Relaxed structures from a DFT study of the gas-phase protolysis AlCl3 + CH3SH → Al(CH3S)Cl2 + HCl

They can include metastable forms and fragments. Learned potentials proposed many of the starting structures.

The reactants' complex (1 Al, 1 C, 3 Cl, 4 H and 1 S atoms, singlet), relaxed in ωB97X-D3(BJ):
10
pbc="F F F"
Al -0.749 0.647 1.369
Cl -0.25 0.367 3.387
Cl -2.605 -0.075 0.685
Cl -0.092 2.448 0.487
C 0.361 -0.584 -1.427
H -0.653 -0.951 -1.63
H 0.401 0.498 -1.595
H 1.086 -1.118 -2.053
S 0.677 -0.958 0.311
H 1.825 -0.274 0.467
